Calculations on HfRhPtMg (I4̄m2) with PET-OMat-S (machine-learned potential) yield a bulk modulus K of 159 GPa.
With MACE-MPA-0 (machine-learned potential), we obtain for Pd₃PtSi₂ (I4̄2d) a bulk modulus K of 151 GPa.
Calculations on CsRbCd₂P₂ (P4mm) with PBEsol0+SOC yield a bulk modulus K of 26 GPa.
Calculations on CsBaHgSb (F-43m) with PET-MAD-S 1.6+D3(BJ) (machine-learned potential) yield a bulk modulus K of 24 GPa.